ZnNb₆BaO₉ in Cm, No. 8, closely spaced impurity pair / r2SCAN meta-GGA (remark: doubtful: the reference from which the result counts may be unsound) / energy of the pair relative to the two isolated defects -0.509 eV
KNbO3 in Amm2, Zr substituting for Nb, 1 in 8 / r2SCAN meta-GGA / a 4.000 Å / cell parameter along the b axis 5.730 Å / lattice parameter c 5.746 Å / average distance from the impurity site to the 6 nearest atoms 2.098 Å / ΔV/V (per-atom volumes) 1.196 %
ordered In₀.₂₅Al₀.₇₅As in P1, No. 1 / HSE06 hybrid DFT / theoretical electronic band gap 2.0 eV
TeBr₄ (tellurium tetrabromide) in C2/c, No. 15, neutral Br vacancy (VBr) (1-fold site), supercell size: 30 atoms / DD-r2SCANH (remark: doubtful: differences from other cells or methods may come from unequal k-meshes, smearings or other settings) / maximum site-projected spin moment 0.554 μB
Cu2ZnAlGa in Fmm2 / r2SCAN meta-GGA / ρ 6.663 g/cc / avg. NN distance rNN 2.471 Å / a 8.155 Å / cell parameter along the b axis 8.191 Å / lattice parameter c 17.26 Å / mean interatomic distance between aluminum and its 10 nearest neighbouring atoms 2.690 Å
CoRh₂W in Ama2, No. 40, neutral W antisite on the Co site (WCo), supercell size: 32 atoms / r2SCAN meta-GGA (remark: doubtful) / net magnetic moment of the simulation cell (spin only) 8.208 μB
Ir₃Si, film with its surfaces parallel to the (101) planes, approximately 11 Å thick, with Pt on the outermost Ir sites / OFR2 (remark: doubtful: the average over energy may be far from the value at the Fermi level itself, and can even change the other way) / mean density of states in a window of roughly ±0.2 eV centred on EF 0.801 states/eV per atom
MgNaRb₂F₆ in I4/mmm, No. 139, Ba atom occupying a Rb lattice site (BaRb), site fraction 1/6 / BEEF-vdW (remark: doubtful: it includes the strain energy of another functional's geometry) / substitutional energy -6.3 eV
ordered Lu₂Sn₁.₅Ge₀.₅O₇ in R3̄m, No. 166 / DFT (PBEsol) / formation energy from the elements -2.7 eV per atom
ordered Si₀.₃₇₅Ge₀.₆₂₅ in Cm, No. 8 / TM (remark: doubtful: it includes the strain energy of another functional's geometry) / mixing energy relative to Si and Ge in the P63/mmc structure 12.73 meV/atom
V3Mo4 in R-3, Fe substituting for Mo (next to 2 Mo and 6 V), 1 in 16 / MS1 / mean density of states in a window of roughly ±0.4 eV centred on EF 0.649 states/eV per atom
Zn₂Ag₂Sr₃P₄ in P3̄m1, No. 164 / r2SCAN+D3(BJ) / mean density of states in a window of roughly ±0.4 eV centred on EF 0.067 states/eV per atom